Calculated properties

According to HSE06 on r2SCAN geometries, an O atom (bonded to 2 In and 2 Ga; to 1 In and 2 Ga without the defect; 3.32 Å from the defect) at interstitial H (charge -1; as a hydroxyl; nearest metals Ga at 2.6 Å, Zn at 2.6 Å, Ga at 2.7 Å, Zn at 2.7 Å and In at 3.0 Å) in melt-quenched amorphous InGaZnO₄ (quench rate 270 K/ps) (remark: such values missed their lab check; a learned potential made the glass; it may ionize in a larger cell; metals trap two of the electrons, and in HSE06 such forms are almost never as stable as charge +1; includes a lasting rearrangement of the glass) has a nuclear quadrupole coupling constant C_Q of ¹⁷O of 2.36 MHz. At the HSE06 on r2SCAN geometries level, an O atom (bonded to 3 Ga; 2.93 Å from the defect) at an O vacancy (charge +2; the missing O was bonded to 1 In and 2 Ga; nearest metals Ga at 2.3 Å, Ga at 2.3 Å, Ga at 2.6 Å, Ga at 2.8 Å and In at 3.1 Å) in amorphous In-Ga oxide (In:Ga = 1:1) (remark: such values missed their lab check; a learned potential made the glass) shows a nuclear quadrupole coupling constant C_Q of ¹⁷O of 6.76 MHz. At the r2SCAN with semicore states level, an O atom (bonded to 1 Ga and 3 Zn at 1.94 to 2.00 Å) in amorphous Ga-Zn oxide (Ga:Zn = 1:5) (defect-free, quenched sample 2) (remark: such values missed their lab check; a learned potential made the glass) shows a nuclear quadrupole coupling constant C_Q of ¹⁷O of -2.78 MHz.